First-principles data

Co5Ag6Cu (space group P3m1) by MACE-MPA-0 (machine-learned potential) => lowest optical phonon frequency at Γ (imaginary shown as negative) 18.70 1/cm
wurtzite AlN (space group P63mc), -0.8% biaxial strain in the (0001) plane by SevenNet-l3i5 (machine-learned potential) => lowest optical phonon frequency at Γ (imaginary shown as negative) 234.0 1/cm
Ti2NBr (space group P-6m2), -2% biaxial strain in the (0001) plane by PBEsol => lowest optical phonon frequency at Γ (imaginary shown as negative) 167.0 1/cm
WC-type NbN (space group P-6m2), -1% biaxial strain in the (0001) plane by PET-MAD-S 1.6 (machine-learned potential) => lowest optical phonon frequency at Γ (imaginary shown as negative) 507.6 1/cm